Formula	Space group	Case	Theory	Lowest empty d level relative to the conduction band minimum (G0W0 on top of r²SCAN) [eV]
orthorhombic CrRuP	Pnma	start: r²SCAN	spin-polarised G0W0@r2SCAN	0.00